1. Mg1 Mn1 Ru2 (P4/mmm): r2SCAN plasma energy ħω_p 5.11 eV, root mean square (RMS) electron velocity on the Fermi surface 5.40 ×10⁵ m/s, figure of merit ρ0λ 11.4 ×10⁻¹⁶ Ω m², min. plasma freq. 3.05 eV, plasma frequency along the direction where it is highest 5.87 eV, ρ × λ (best axis) 8.80 ×10⁻¹⁶ Ω m²
2. B2 Cu1 O6 Sr2 (C2/m): r2SCAN+U average spin moment ms per Cu site including the moments it induces 1 μB
3. Ni1 Rh3 Sn4 Sr2 (P4̄m2): r2SCAN magnitude of the Ni quadrupole coupling constant 2.95 MHz, highest nuclear quadrupole resonance frequency of nickel 1.47 MHz
4. Y4Pt2Ga5 (P2/m): r2SCAN ρ × λ (worst axis) 23.7 ×10⁻¹⁶ Ω m²
5. SrMgZnIn2 (I4mm): r2SCAN electric field gradient Vzz at In -7.70 ×10²¹ V/m², (Vxx − Vyy)/Vzz at the In site 0.16, magnitude of the In quadrupole coupling constant 144 MHz, highest nuclear quadrupole resonance frequency of indium 23.9 MHz
6. Cs1 Sc1 Se1 Te1 (R3m): r2SCAN+rVV10 volume 31.9 Å^3/atom
7. Ca1 Pd1 (Pnma): r2SCAN ε1 at 633 nm -5.1, ε″(633 nm) 11
8. Ba2ZnTaO6 (Fm-3m): r2SCAN imaginary part of the dielectric constant due to interband transitions at 3 eV 0.27, imaginary part of the dielectric constant due to interband transitions at 5 eV 0.45
9. Ni1 Pt1 Y2 (Amm2): r2SCAN electric field gradient Vzz at Ni -2.46 ×10²¹ V/m², (Vxx − Vyy)/Vzz at the Ni site 0.92, magnitude of the Ni quadrupole coupling constant 9.65 MHz, highest nuclear quadrupole resonance frequency of nickel 5.46 MHz
10. Ca3Pd3Tl2Pb (Amm2): r2SCAN electronic DOS at the Fermi energy 0.41 per eV per atom
11. Co2 In5 La4 (P2/m): r2SCAN plasma energy ħω_p 2.91 eV, root mean square (RMS) electron velocity on the Fermi surface 3.67 ×10⁵ m/s, figure of merit ρ0λ 23.8 ×10⁻¹⁶ Ω m², min. plasma freq. 2.43 eV, plasma frequency along the direction where it is highest 3.61 eV, ρ × λ (best axis) 17.2 ×10⁻¹⁶ Ω m²
12. Cr2 K2 S6 Sn1 (C2/m): r2SCAN electron occupation of the 3p subshell per potassium atom 6.0, potassium 3p band centre (filled states only, valence band top at zero) -13.46 eV, electron occupation of the 3d subshell per chromium atom 4.6, chromium 3d band centre (filled states only, valence band top at zero) -1.57 eV, electron occupation of the 5s subshell per tin atom 1.2, tin 5s band centre (filled states only, valence band top at zero) -7.58 eV
13. C₃H₈N₁₀O (P1̄): r2SCAN + spin-orbit coupling band gap Eg including spin-orbit coupling (r2SCAN) 4.21 eV
14. Tl2CeAg2Te4 (C2/m): r2SCAN+rVV10 shear modulus 15.5 GPa, E-modulus 40.4 GPa, lateral contraction ratio ν 0.31, density ρ 7.77 g/cm3, K 34.7 GPa, universal elastic anisotropy index 0.85
15. Cl3 Mo1 (P3̄1c): HSE06 max. abs. magnetic moment per Mo atom (within atomic spheres) 2.08 μB
16. BaPuBr4 (C2/c): r2SCAN+rVV10 shifted to the HSE06 gap theoretical absorption onset relative to the band gap 0.26 eV, direct optical absorption onset E_onset at 10 μm⁻¹ 2.39 eV, direct absorption coefficient at 589 nm 0.60 per μm, theoretical maximum power conversion efficiency of a 0.5 μm thick solar cell from direct absorption 14.6 %
17. CoC₈O₄F₄·4H₂O (P1̄): r2SCAN+U+rVV10 average Bader volume of Co 9.3 Å^3, average Bader volume of H 1.7 Å^3, average Bader volume of C 7.6 Å^3, average Bader volume of O 15.6 Å^3, average Bader volume of F 13.7 Å^3
18. Al1 La1 S3 (P2₁/c): r2SCAN energy above the hull (EAH) 92 meV per atom, E_coh 5.11 eV per atom, density ρ 3.66 g/cm3
19. Y4Ru3Rh (P4/mmm): r2SCAN electronic DOS at the Fermi energy 0.53 per eV per atom
20. Ba3 Fe2 Hf1 O8 (P3̄m1): r2SCAN+U ΔHf -2.79 eV per atom
21. ErCo(CN)₆·4H₂O (Cmcm): r2SCAN+rVV10 elastic modulus c44 26.2 GPa, elastic modulus c55 17.5 GPa, elastic modulus c66 12.1 GPa
22. SrRhAsO6 (P312): r2SCAN elastic modulus c11 246 GPa, elastic modulus c12 124 GPa, elastic modulus c13 59.8 GPa, elastic modulus c33 126 GPa, elastic modulus c44 42.3 GPa, elastic modulus c15 19.2 GPa
23. Ge4 Ir1 La2 Pd1 (Amm2): r2SCAN absorptive part ε2 of the interband dielectric function averaged from 800 to 2500 nm 27
24. NbV6Mo3 (P21/m): r2SCAN ρ × λ (worst axis) 10.9 ×10⁻¹⁶ Ω m², spin polarization P of the electric current 20 %